DFT results

CdHgZn2Se4 (P-42m) by Stillinger-Weber (force field) → elastic constant C44 27.01 GPa, Poisson's ratio (Hill average) 0.309, longitudinal speed of sound in a polycrystal 3.857 km/s, transverse speed of sound in a polycrystal 2.026 km/s, elastic Debye temperature 230.1 K
tetragonal AuAg4 (#87) by EAM (force field) → elastic constant C44 50.66 GPa, Poisson's ratio (Hill average) 0.357, longitudinal speed of sound in a polycrystal 3.472 km/s, transverse speed of sound in a polycrystal 1.636 km/s, elastic Debye temperature 213.7 K
CdGeN2 (R-3m) by GGA-PBEsol → elastic constant C44 -13.95 GPa
tetragonal ordered MnIn0.5Ga0.5 (#123) by PET-OMat-S (machine-learned potential) → elastic constant C44 60.42 GPa, Poisson's ratio (Hill average) 0.245, longitudinal speed of sound in a polycrystal 4.395 km/s, transverse speed of sound in a polycrystal 2.554 km/s, elastic Debye temperature 339.4 K
hexagonal Hf4AlSiC2 (#187) by MACE-MPA-0 (machine-learned potential) → elastic constant C44 109.8 GPa, Poisson's ratio (Hill average) 0.236, longitudinal speed of sound in a polycrystal 5.214 km/s, transverse speed of sound in a polycrystal 3.064 km/s, elastic Debye temperature 400.4 K
rhombohedral ordered Ga0.75Al0.25As0.5Sb0.5 (#160) by GAM → elastic constant C44 29.27 GPa, Poisson's ratio (Hill average) 0.217, Vickers hardness (empirical estimate) 4.755 GPa, longitudinal speed of sound in a polycrystal 4.325 km/s, transverse speed of sound in a polycrystal 2.600 km/s, elastic Debye temperature 281.8 K
tetragonal In2SnSe (#122) by PET-OMAD-S (machine-learned potential) → elastic constant C44 17.73 GPa, Poisson's ratio (Hill average) 0.349, longitudinal speed of sound in a polycrystal 3.223 km/s, transverse speed of sound in a polycrystal 1.554 km/s, elastic Debye temperature 163.1 K
rhombohedral BaPdNiGa (#160) by MACE-MPA-0 (machine-learned potential) → elastic constant C44 11.52 GPa, Poisson's ratio (Hill average) 0.326, longitudinal speed of sound in a polycrystal 3.378 km/s, transverse speed of sound in a polycrystal 1.716 km/s, elastic Debye temperature 201.0 K
cubic NbWMo2 (#216) by HSE06 hybrid DFT → elastic constant C44 93.55 GPa, Poisson's ratio (Hill average) 0.310, longitudinal speed of sound in a polycrystal 5.940 km/s, transverse speed of sound in a polycrystal 3.115 km/s, elastic Debye temperature 411.6 K
Hf4InGaN2 (P-6m2) by SevenNet-0 (machine-learned potential) → elastic constant C44 43.93 GPa, Poisson's ratio (Hill average) 0.351, longitudinal speed of sound in a polycrystal 4.226 km/s, transverse speed of sound in a polycrystal 2.024 km/s, elastic Debye temperature 266.8 K
tetragonal MgInGaTe4 (#82) by PET-OMat-S (machine-learned potential) → elastic constant C44 17.65 GPa, Poisson's ratio (Hill average) 0.255, longitudinal speed of sound in a polycrystal 2.838 km/s, transverse speed of sound in a polycrystal 1.628 km/s, elastic Debye temperature 164.8 K
rhombohedral SnZnS2 (#166) by MACE-MPA-0 (machine-learned potential) → elastic constant C44 28.75 GPa, Poisson's ratio (Hill average) 0.414, longitudinal speed of sound in a polycrystal 4.131 km/s, transverse speed of sound in a polycrystal 1.586 km/s, elastic Debye temperature 195.5 K